Calculated properties

1. TiSiC$_{2}$ (P6$_{3}$mc, hexagonal): r²SCAN (remark: doubtful: it includes the strain energy of another functional's geometry) formation enthalpy -0.24 eV atom⁻¹
2. CdHg$_{2}$ZnTe$_{4}$ (Pmm2, orthorhombic): SevenNet-0 (machine-learned potential) formation enthalpy -0.33 eV atom⁻¹